| Compound | Space group | System | Theory | Remark | Result |
|---|---|---|---|---|---|
| nitrogen incorporated in place of oxygen in an amorphous In-Zn-O network (In-to-Zn ratio of 1 to 2) | - | 4-fold O site, pre-defect distances 1.95/1.98 Å to Zn and 2.17/2.28 Å to In | HSE06 | a learned potential made the glass; not checked against measurements, and a related check on crystals missed; the RPA puts such levels lower in energy; one site in one model | (1+/1-) transition level below the conduction band 0.37 eV |
| PH3 on clean W(110) | - | undissociated, 0.88 molecules/nm² | RPBE | the same calculation in r2SCAN+rVV10 missed its lab check; at best metastable, as a reacted form is lower in r2SCAN+rVV10 | adsorption energy, defined as E(adsorbate/surface) − E(surface) − E(free adsorbate) -0.94 eV |
| monoclinic hafnium oxide | P21/c | Br_O defect, oxygen site having 3 hafnium neighbours, mean distance 2.08 Å, excess of spin-up over spin-down worth 0 μB at charge +1 and 1 μB at charge 0 | HISS + one-dimensional multiphonon theory with HSE06 coupling | from an extrapolated curve; near or past the s-wave limit, so it only shows fast capture; such values missed their lab check badly, and real capture can be far faster | direct multiphonon electron capture cross-section at 300 K, charge state +1 8.5e-13 cm² |
| B2 TiBe | - | structure optimized with r2SCAN | LAK + Boltzmann transport with a constant mean free path | not checked against measurements | orbital MR (B ⊥ I, Bλ = 100 T nm, three-axis average) 1.5 %; orbital MR (B ⊥ I, Bλ = 1000 T nm, three-axis average) 77 %; longitudinal orbital MR ratio [ρ(B) − ρ(0)]/ρ(0) at Bℓ = 100 T nm, three-axis mean 0.85 %; longitudinal orbital MR ratio [ρ(B) − ρ(0)]/ρ(0) at Bℓ = 1000 T nm, three-axis mean 22 % |